1. Ba2ScBiO6 (space group Fm-3m): GGA-PBEsol formation energy from the elements -2.52 eV/atom
2. Sc₆N₃S₂O (space group C2/m, #12): GGA-PBEsol formation energy from the elements -2.17 eV/atom
3. BeCd₄Se₅ (space group I-4, #82): MACE-MPA-0 (machine-learned potential) formation energy from the elements -0.64 eV/atom
4. Rb2ThPbSeS3 (space group Pm): r²SCAN formation energy from the elements -1.63 eV/atom
5. Bi₃SbSe₆ (space group Pm, #6): PET-MAD-S 1.6+D3(BJ) (machine-learned potential) formation energy from the elements -0.41 eV/atom
6. HfRh4Zn2Al (space group P4/mmm): PET-MAD-S 1.6 (machine-learned potential) formation energy from the elements -0.86 eV/atom
7. Sc₃YAl₂N₆ (space group P-3m1, #164): LAK (remark: doubtful: it includes the strain energy of another functional's geometry) formation energy from the elements -1.67 eV/atom
8. Sr₃MgGe₂ (space group Pn-3m, #224): LDA (remark: doubtful: it includes the strain energy of another functional's geometry) formation energy from the elements -0.40 eV/atom
9. NaBeSb (space group P6₃/mmc, #194): PET-OMat-S+D3(BJ) (machine-learned potential) formation energy from the elements -0.14 eV/atom
10. YPt2NiB (space group P4/mmm): HSE formation energy from the elements -0.74 eV/atom
11. BaSrAuAs (space group F-43m, #216): PBEsol+D3(BJ) formation energy from the elements -1.03 eV/atom
12. pyrite-type osmium diselenide: mBEEF (remark: doubtful: it includes the strain energy of another functional's geometry) formation energy from the elements -0.06 eV/atom; vs experimental value: formation enthalpy -120.1 kJ/mol (cubic, 298 K)
13. NaBaSb (space group F-43m, #216): MS2 formation energy from the elements -0.83 eV/atom
14. LuIn₃C₆N₁₂ (space group R3, #146): PET-MAD-S 1.6 (machine-learned potential) formation energy from the elements -0.31 eV/atom
15. Ag₂CdSiSeTe₃ (space group Cm, #8): HSE formation energy from the elements -0.32 eV/atom
16. NaBHfO₄ (space group I-4, #82): r²SCAN formation energy from the elements -2.83 eV/atom
17. ZrMo₂C (space group Cmmm, #65): r²SCAN+SOC formation energy from the elements -0.25 eV/atom
18. InGaSSe₂ (space group Cc, #9): optB86b-vdW (remark: doubtful: it includes the strain energy of another functional's geometry) formation energy from the elements -0.53 eV/atom
19. LaMnAsO6 (space group P312): MS0 formation energy from the elements -2.43 eV/atom
20. Sn2ZnN (space group C2/m): HSE formation energy from the elements 0.51 eV/atom
21. ScSb₃Se₄S₂ (space group Pm, #6): LDA formation energy from the elements -0.68 eV/atom
22. FrBiBr₆ (space group R-3, #148): HSE formation energy from the elements -0.79 eV/atom
23. Mo₂IrNi (space group P4/mmm, #123): RPA@r²SCAN formation energy from the elements -0.13 eV/atom
24. Sn₇C₃ (space group Imm2, #44): HSE formation energy from the elements 0.72 eV/atom
25. CaScSe₂ (space group P4/mmm, #123): LDA formation energy from the elements -1.85 eV/atom
26. Hf2TaNbN4 (space group P3m1): HSE (remark: doubtful: it includes the strain energy of another functional's geometry) formation energy from the elements -1.45 eV/atom
27. SrLuCuSe₃ (space group Cmcm, #63): OFR2 (remark: doubtful: it includes the strain energy of another functional's geometry) formation energy from the elements -1.63 eV/atom
28. Mg₃Sn₃Zn₂O₈ (space group P4mm, #99): MACE-MPA-0 (machine-learned potential) formation energy from the elements -1.76 eV/atom
29. BaSe3 (space group C2/m): r²SCAN formation energy from the elements -1.15 eV/atom
30. MgScCo₄ (space group F-43m, #216): r²SCAN+rVV10 formation energy from the elements -0.17 eV/atom
31. ordered InP₀.₂As₀.₈ (space group I-4m2, #119): rev-vdW-DF2 formation energy from the elements -0.18 eV/atom
32. V₃Mo₂Pd (space group P4/mmm, #123): r²SCAN formation energy from the elements -0.12 eV/atom